{"formula": "RbCl4F", "sg": "C2/c", "xc": "r2SCAN+rVV10", "volume [Å³ per atom]": 26.3}
{"formula": "YPd2Au", "sg": "P4/mmm", "xc": "DFT (r2SCAN)", "volume [Å³ per atom]": 17.8}
{"formula": "Li2BaNpF8", "sg": "C2", "xc": "DFT (r2SCAN)", "volume [Å³ per atom]": 14.0}
{"formula": "ordered Zr0.5Ti2.5Co2", "sg": "P4/mmm", "xc": "DFT (r2SCAN)", "volume [Å³ per atom]": 14.6}